(110) NaGaGe2O6 surface (space group C2/c, monoclinic)
functional: DFT-r2SCAN
valence band maximum below the vacuum level: 7.98 eV

ullmannite-type BiIrSe
functional: DFT-HSE06
atomic volume: 20.9 A^3/atom

α-LiAlO2
functional: DFT-r2SCAN
net magnetization: 0.00 Bohr magnetons per atom

Zr4MoC5 (space group R3m, rhombohedral), spin polarisation off
functional: DFT-r2SCAN
E_f: -0.79 eV/atom

Lu6WO12 (space group R-3, rhombohedral)
functional: DFT-HSE06
calculated E_g^dir: 4.42 eV

scheelite-type HfSiO4 (space group I41/a, tetragonal)
functional: r2SCAN+rVV10
area-weighted mean surface energy from the Wulff construction: 1.81 J m⁻²
Wulff area ratio A_{hkl}/A_total for the dominant form: 20 %
equilibrium crystal shape (ECS) flatness: 1.28
Wulff shape elongation: 1
Wulff shape sphericity Ψ: 0.952
formation energy of a 5 nm nanoparticle: -3.317 eV/atom

LaTaON2 (space group Fmmm)
functional: r2SCANh
E_f: -2.22 eV/atom

Ba3VO5 (space group I4/mcm, tetragonal)
functional: DFT-HSE06
remark: the magnetic order is undecided
net magnetization: 0.00 Bohr magnetons per atom

(001) Au7CdAl2 surface (space group I4/mmm, tetragonal)
functional: DFT-r2SCAN
workfunction: 4.23 eV

(010) TiAlSi surface (space group Cmcm, orthorhombic), sites: 1
functional: RPA, on RPBE's structures
RPA adsorption energy of OH: -0.43 eV

β-Ga2O3 (space group C2/m)
functional: DFT-r2SCAN
mass density: 5.93 g/cm³
energy of cohesion: 4.93 eV/atom
expt.: density = 5.9 g/cm³ (β), cohesive energy = 4.9031 eV per atom (β, monoclinic, 0 K)

Cu7Cd4Ge (space group P-1, triclinic)
functional: DFT-r2SCAN
atomic volume: 14.7 A^3/atom